Computed values

Q: What does GW (G₀W₀@r²SCAN) give for a neutral Te vacancy (next to 4 Zn) in MgZn2Te3 (space group I-4m2) (30-atom cell)?
A: The calculated largest spacing between adjacent energy levels near the Fermi level is 2.766 eV and the calculated HOMO-LUMO gap is 2.766 eV.

Task: estimate the r2SCAN result for Sc2Ge2Se5 (space group Cm).
Answer: lattice parameter a 12.44 angstrom, b-axis length 5.519 angstrom and cell parameter along the c axis 8.814 angstrom

Q: What does r2SCAN give for a Zr dopant on an Y site (Zr_Y) in Y2MnS4 (space group I41/amd, #141) (1 out of 8)?
A: The lattice parameter a is 7.796 angstrom, the cell parameter along the c axis is 11.02 angstrom, the average distance from the impurity site to the 6 nearest atoms is 2.630 angstrom and the per-atom volume change ΔV/V0 is -1.766 %.

Task: estimate the PET-OMAD-S (machine-learned potential) result for In4Al2P3Sb2As (space group R3).
Answer: Hill-averaged shear modulus GH 25.14 GPa, Young's modulus (Voigt–Reuss–Hill average) 65.57 GPa, single-crystal elastic constant C11 88.71 GPa, single-crystal elastic constant C12 41.07 GPa, single-crystal elastic constant C13 33.19 GPa and single-crystal elastic constant C33 110.0 GPa

Task: estimate the MACE-MPA-0 (machine-learned potential) result for the (11-20) RbY2TlS4 surface (space group P-6m2, #187) (slab thickness = 4.0 Å).
Answer: surface formation energy 0.42 J/m2

Task: estimate the r2SCAN result for the (010) Mg3LaY2Ir3 surface (space group Amm2, #38) (slab thickness = 6.3 Å).
Answer: average nearest-neighbor distance ⟨dNN⟩ 2.738 angstrom, film thickness measured between the outermost atomic centers 4.910 angstrom and minimum interatomic distance 2.647 angstrom

Q: What does AM05 give for tetragonal tungsten trioxide (space group P4/ncc, #130)?
A: The calculated largest spacing between adjacent energy levels near the Fermi level is 1.127 eV and the calculated HOMO-LUMO gap is 1.127 eV.
Experimentally, WO3 (P21/c) has a band gap of 2.6 eV.

Task: estimate the r²SCAN+D3(BJ) result for Mo3ReS4Se4 (space group Pmm2, #25).
Answer: electronic DOS in a window of about ±0.4 eV centered on the Fermi energy 0.220 states/eV per atom

Task: estimate the r2SCAN result for the neutral Te self-interstitial (Te_i) in Y5Ni2Te (space group Fmmm, #69) (32 atoms per supercell).
Answer: electronic DOS in a window of about ±0.4 eV centered on the Fermi energy 0.814 states/eV per atom

Task: estimate the HISS result for the (11-20) HgZn4Se2Te3 surface (space group R3m, #160) (slab thickness = 4.2 Å).
Answer: electron affinity χ 3.08 eV

Task: estimate the PET-OMat-S (machine-learned potential) result for CaMgPt2Al (space group I-4m2, #119).
Answer: bulk modulus B 87 GPa

Q: What does r2SCAN give for the (11-20) surface of RbWCl6 (space group R-3m) (14.2 Å film)?
A: The work function Φ is 5.28 eV.